First-principles data

At the B2GP-PLYP-D3(BJ)//ωB97X-D3(BJ) level, the gas-phase ion-pair formation e⁻ + HMe-amd → CH3NHCNCH3⁺ + CH3⁻ + e⁻ (parent molecule: N,N'-dimethylacetamidine) (remark: not checked against measurements) shows a thermochemical reaction threshold ΔE(0 K) of 9.34 eV. At the B2GP-PLYP-D3(BJ)//ωB97X-D3(BJ) level, the gas-phase dissociative ionization e⁻ + MnBr → Mn⁺ + Br + 2 e⁻ (remark: not checked against measurements; includes a large, rough spin-orbit shift) shows a thermochemical reaction threshold ΔE(0 K) of 10.21 eV. At the B2GP-PLYP-D3(BJ)//ωB97X-D3(BJ) level, the gas-phase dissociative electron attachment e⁻ + GeH2FCl → GeH2Cl + F⁻ (remark: not checked against measurements) shows a thermochemical reaction threshold ΔE(0 K) of 2.03 eV. At the B2GP-PLYP-D3(BJ)//ωB97X-D3(BJ) level, the gas-phase dissociative electron attachment e⁻ + Se(OEt) → Se + OEt⁻ (remark: not checked against measurements) shows a thermochemical reaction threshold ΔE(0 K) of 0.77 eV. According to B2GP-PLYP-D3(BJ)//ωB97X-D3(BJ), the dissociative attachment of a free electron to AsF₂Br (gas phase, products AsFBr⁻ and F) (remark: not checked against measurements; a ground state's spin is unsure) has a thermochemical reaction threshold ΔE(0 K) of 3.15 eV. According to r2SCAN-D4//ωB97X-D3(BJ), the gas-phase dissociative electron attachment e⁻ + BCl2(acac) → BCl(acac) + Cl⁻ (acac: acetylacetonato) (remark: not checked against measurements) has a thermochemical reaction threshold ΔE(0 K) of -0.28 eV. At the ωB97M-V//ωB97X-D3(BJ) level, the gas-phase dissociative ionization e⁻ + GeMe2(NMe2) → GeMe2⁺ + NMe2 + 2 e⁻ (remark: not checked against measurements) shows a thermochemical reaction threshold ΔE(0 K) of 9.78 eV. At the ωB97M-V//ωB97X-D3(BJ) level, the gas-phase dissociative electron attachment e⁻ + SnMe2(OH)2 → SnMe(OH)2⁻ + CH3 (remark: not checked against measurements) shows a thermochemical reaction threshold ΔE(0 K) of 0.62 eV. According to r2SCAN-D4//ωB97X-D3(BJ), the As(SiH₃) + H⁻ channel of DEA to gaseous AsH(SiH₃) (remark: not checked against measurements) has a thermochemical reaction threshold ΔE(0 K) of 2.24 eV. According to r2SCAN-D4//ωB97X-D3(BJ), the gas-phase dissociative ionization e⁻ + Sb(vinyl)3 → Sb(vinyl)2 + C2H3⁺ + 2 e⁻ (remark: not checked against measurements) has a thermochemical reaction threshold ΔE(0 K) of 11.15 eV. At the B2GP-PLYP-D3(BJ)//ωB97X-D3(BJ) level, the gas-phase dissociative electron attachment e⁻ + Sb(SiMe3)2 → Sb(SiMe3) + SiMe3⁻ (remark: not checked against measurements) shows a thermochemical reaction threshold ΔE(0 K) of 1.77 eV. According to r2SCAN-D4//ωB97X-D3(BJ), the gas-phase dissociative ionization e⁻ + BCl3(NCMe) → BCl3⁺ + MeCN + 2 e⁻ (NCMe: acetonitrile) (remark: not checked against measurements) has a thermochemical reaction threshold ΔE(0 K) of 11.48 eV. According to B2GP-PLYP-D3(BJ)//ωB97X-D3(BJ), the Hf(NH₂)₂ + Cl⁻ channel of DEA to gaseous HfCl(NH₂)₂ (remark: not checked against measurements; the spin-orbit correction may lower a closed shell slightly too much) has a thermochemical reaction threshold ΔE(0 K) of 1.70 eV. At the PBE0-D3(BJ)//ωB97X-D3(BJ) level, the gas-phase dissociative electron attachment e⁻ + Te(vinyl)Cl → TeCl + C2H3⁻ (remark: not checked against measurements) shows a thermochemical reaction threshold ΔE(0 K) of 2.08 eV. According to r2SCAN-D4//ωB97X-D3(BJ), the gas-phase ion-pair formation e⁻ + SiI(NMe2)3 → Si(NMe2)3⁺ + I⁻ + e⁻ (remark: not checked against measurements) has a thermochemical reaction threshold ΔE(0 K) of 5.45 eV. According to r2SCAN-D4//ωB97X-D3(BJ), the gas-phase ion-pair formation e⁻ + Ge(NH2)4 → Ge(NH2)3⁺ + NH2⁻ + e⁻ (remark: not checked against measurements) has a thermochemical reaction threshold ΔE(0 K) of 9.13 eV. According to ωB97M-V//ωB97X-D3(BJ), the gas-phase dissociative ionization e⁻ + SiF(SH) → SiF⁺ + SH + 2 e⁻ (remark: not checked against measurements) has a thermochemical reaction threshold ΔE(0 K) of 10.97 eV. According to B2GP-PLYP-D3(BJ)//ωB97X-D3(BJ), the gas-phase dissociative ionization e⁻ + Hf(NMe2)(OH)2 → Hf(OH)2 + NMe2⁺ + 2 e⁻ (remark: not checked against measurements; a ground state's spin is unsure; the ion is taken intact, though it has a lower isomer) has a thermochemical reaction threshold ΔE(0 K) of 12.65 eV. According to ωB97M-V//ωB97X-D3(BJ), the gas-phase dissociative electron attachment e⁻ + Os(OH) → Os⁻ + OH (remark: not checked against measurements) has a thermochemical reaction threshold ΔE(0 K) of 2.82 eV. According to ωB97M-V//ωB97X-D3(BJ), the dissociative attachment of a free electron to ZrCl₂Br (gas phase, products ZrClBr⁻ and Cl) (remark: not checked against measurements; a ground state's spin is unsure) has a thermochemical reaction threshold ΔE(0 K) of 3.66 eV. At the ωB97M-V//ωB97X-D3(BJ) level, the gas-phase ion-pair formation e⁻ + GeH2Et2 → GeH2Et⁻ + C2H5⁺ + e⁻ (remark: not checked against measurements) shows a thermochemical reaction threshold ΔE(0 K) of 9.69 eV. At the CCSD(T)//ωB97X-D3(BJ) level, the reaction CH₂ClCH₂Cl(g) + e⁻ → CH₂Cl⁺(g) + CH₂Cl(g) + 2e⁻ (parent molecule: 1,2-dichloroethane) shows a thermochemical reaction threshold ΔE(0 K) of 12.40 eV. According to r2SCAN-D4//ωB97X-D3(BJ), the dissociative attachment of a free electron to MoOBr₂ (gas phase, products MoOBr⁻ and Br) (remark: not checked against measurements; a ground state's spin is unsure) has a thermochemical reaction threshold ΔE(0 K) of 2.58 eV. According to r2SCAN-D4//ωB97X-D3(BJ), the gas-phase dissociative electron attachment e⁻ + PdCl2(PMe3) → PdCl2⁻ + PMe3 (remark: not checked against measurements) has a thermochemical reaction threshold ΔE(0 K) of -0.57 eV. According to CCSD(T)//ωB97X-D3(BJ), the gas-phase dissociative ionization e⁻ + CMe → C⁺ + CH3 + 2 e⁻ (remark: not checked against measurements) has a thermochemical reaction threshold ΔE(0 K) of 14.82 eV. According to ωB97M-V//ωB97X-D3(BJ), the gas-phase ion-pair formation e⁻ + ZrEt → Zr⁺ + C2H5⁻ + e⁻ (remark: not checked against measurements; a ground state's spin is unsure; an atom's spin-orbit lowering may be too small) has a thermochemical reaction threshold ΔE(0 K) of 9.14 eV. At the CCSD(T)//ωB97X-D3(BJ) level, dissociative ionization of gas-phase CHFClI by electron impact to give CHClI⁺ + F + 2e⁻ shows a thermochemical reaction threshold ΔE(0 K) of 12.48 eV. According to r2SCAN-D4//ωB97X-D3(BJ), the gas-phase dissociative electron attachment e⁻ + SiH2(SH) → SiH(SH)⁻ + H (remark: not checked against measurements) has a thermochemical reaction threshold ΔE(0 K) of 1.48 eV. According to r2SCAN-D4//ωB97X-D3(BJ), the gas-phase dissociative electron attachment e⁻ + NbF2Cl3 → NbF2Cl2⁻ + Cl (remark: not checked against measurements; a ground state's spin is unsure) has a thermochemical reaction threshold ΔE(0 K) of 1.77 eV. According to B2GP-PLYP-D3(BJ)//ωB97X-D3(BJ), the NO⁻ + Co(CO)₂(NH₃) fragmentation channel in DEA to gaseous Co(CO)₂(NO)(NH₃) (remark: not checked against measurements; spin-contaminated) has a thermochemical reaction threshold ΔE(0 K) of 2.06 eV. According to B2GP-PLYP-D3(BJ)//ωB97X-D3(BJ), the gas-phase dissociative ionization e⁻ + Ga(NHMe) → Ga⁺ + NHMe + 2 e⁻ (remark: not checked against measurements) has a thermochemical reaction threshold ΔE(0 K) of 9.34 eV. At the B2GP-PLYP-D3(BJ)//ωB97X-D3(BJ) level, the gas-phase dissociative ionization e⁻ + ZnEt(nBu) → Zn(nBu) + C2H5⁺ + 2 e⁻ (remark: not checked against measurements) shows a thermochemical reaction threshold ΔE(0 K) of 10.87 eV.